DFT results

The (1 0 0) surface plane of orthorhombic Cd2OSe in No. 36 (9.3 Å thin film) was studied in PBEsol, where its surface energy equals 0.52 J/m².
Within PET-MAD-S 1.6 (machine-learned potential), the (1 0 0) surface plane of tetragonal Hg2ZnTe3 in No. 119 (9.0 Å thin film) is found to have a surface energy of 0.23 J/m².
Within LDA, the (10-10) surface plane of hexagonal NiZn2Al6 in No. 189 (17.9 Å thin film) (remark: doubtful: it includes the strain energy of another functional's geometry) is found to have a surface energy of 1.08 J/m².
The (10-10) surface of Sr3AuIn3Ge2 in P-62m (13.0 Å film) was studied in r2SCAN, where its surface energy equals 0.77 J/m².
Within GAM, the (1 0 0) surface plane of monoclinic La3IrPt2 in No. 12 (6.9 Å thin film) (remark: doubtful: it includes the strain energy of another functional's geometry) is found to have a surface energy of 0.67 J/m².
Within LDA, the (1 1 0) surface plane of tetragonal CaSc4Pd5 in No. 123 (4.7 Å thin film) (remark: doubtful: it includes the strain energy of another functional's geometry) is found to have a surface energy of 1.38 J/m².
The (100) surface of In3Ga2Te3Se2 in I4/mmm (8.3 Å film) was studied in HSE06 (remark: doubtful: it includes the strain energy of another functional's geometry), where its surface energy equals 0.01 J/m².
The (1 0 0) surface plane of tetragonal MgSc2Au2 in No. 127 (7.6 Å thin film) was studied in r2SCAN, where its surface energy equals 1.54 J/m².
The (1 0 0) surface plane of tetragonal YIrPtSi2 in No. 129 (6.1 Å thin film) was studied in PET-MAD-S 1.6 (machine-learned potential), where its surface energy equals 1.82 J/m².
Within HSEsol, the (110) surface of Ni5Ge in Cmme (8.1 Å film) (remark: doubtful: it includes the strain energy of another functional's geometry) is found to have a surface energy of 1.67 J/m².
Within PBEsol, the (1 1 0) surface plane of orthorhombic MgHf3N in No. 63 (12.5 Å thin film) is found to have a surface energy of 2.26 J/m².
Within SG4, the (1 1 0) surface plane of pyrite-type PbO2 (7.6 Å thin film) (remark: doubtful: it includes the strain energy of another functional's geometry) is found to have a surface energy of 0.90 J/m².